Computed values

We ran TPSS on Ca8Cu (space group Fm-3m) (remark: doubtful) and found that its electronic DOS in a window of about ±0.2 eV centered on the Fermi energy is 1.216 states/eV per atom.

When CaInAlSe4 (space group I-4) (-1% biaxial strain in the (100) plane) is calculated with DFT-r2SCAN, the average volume per atom is 28.9 Å3/atom.